Calculations on a F-for-O substitution (F(O)) (site 3 of 6) in In₂O₆VZn (P1, no. 1) (substitution level 1/18) with HSE yield a calculated width of the largest electronic gap close to EF of 2.223 eV, a calculated energy gap between occupied and unoccupied states of 2.223 eV, a net spin magnetisation per cell of 4 μ_B and a maximum atom-resolved spin moment of 1.631 μ_B. Calculations on AgIn3P2Te2 (P-4m2) with PBE0 yield a calculated width of the largest electronic gap close to EF of 1.357 eV and a calculated energy gap between occupied and unoccupied states of 1.357 eV. Calculations on a Co-for-Ti substitution (CoTi) in rhombohedral barium titanium oxide (R3m, no. 160) (substitution level 1/9) with r²SCAN yield a calculated width of the largest electronic gap close to EF of 1.194 eV and a calculated energy gap between occupied and unoccupied states of 0.849 eV. Measurements on undoped BaTiO3 (P4mm) find a band gap of 3.05 eV (approximate value). With HSE, we obtain for a Br-for-Se substitution (BrSe) (5-fold site) in AgSe₃SrY (Cmcm, no. 63) (substitution level 1/18) a calculated width of the largest electronic gap close to EF of 2.112 eV and a calculated energy gap between occupied and unoccupied states of 0.000 eV.